crystal & system & functional & remark & result \\
\hline
F diffusion along the coincidence interface of W(001) with TiN(001) & 8:9 coincidence cell, rotation angle 45°, TiN strained by -0.2% and -0.2% & RPBE & the same calculation in r2SCAN missed its lab check; an idealized interface & substitutional fluorine energy relative to the most stable fluorine state there 0.00 eV; energy difference between the substitutional F–vacancy pair on W sites and the most stable state of F there 0.45 eV; energy difference between interstitial F and the most stable state of F there 0.13 eV \\
F diffusion in the fcc Rh matrix, away from grain boundaries & - & r2SCAN & this method missed its lab check & substitutional fluorine energy relative to the most stable fluorine state there 0.00 eV; energy difference between the substitutional F–vacancy pair on Rh sites and the most stable state of F there 0.72 eV; energy difference between interstitial F and the most stable state of F there 1.42 eV \\